ordered In0.6Al0.4As0.8Sb0.2 (Imm2) was studied in PBEsol+D3, where its theoretical band-gap energy equals 0.23 eV. Within DFT-PBEsol, In substituting for Ag (10-fold site) in Ag3Ba5 (Fmmm) (1 in 12) is found to have an electronic density of states near the Fermi level (within about 0.4 eV) of 1.018 states/eV per atom. Within DFT-HSE06, a neutral O vacancy (1-fold site) in SrGeV2O8 (P-3) (36-atom cell, from the pure elements) (remark: doubtful: it includes the strain energy of another functional's geometry) is found to have a formation enthalpy of 3.93 eV. Cs substituting for Rb (10-fold site) in Rb4SSe (R-3m) (1 in 16) was studied in B3PW91, where its theoretical max. energy gap near E_F equals 3.254 eV and its theoretical HOMO-LUMO gap equals 3.254 eV. AsGe5Pt9 (P21/m) (middle pair) was studied in DFT-HSE06, where its electronic density of states near the Fermi level (within about 0.4 eV) equals 0.293 states/eV per atom. Within PET-OMAD-S (machine-learned potential), Ge4LaSr (I-4m2) is found to have an E_form of -0.59 eV atom⁻¹. Within HSE03, the (010) face of CrO4W (Cmmm) (10.0 Å film) (remark: not the ground state) is found to have a theoretical band-gap energy of 0.00 eV. A neutral Y vacancy in YGeBi (Cmcm) (30-atom cell) was studied in DFT-PBEsol, where its electronic density of states near the Fermi level (within about 0.4 eV) equals 0.401 states/eV per atom.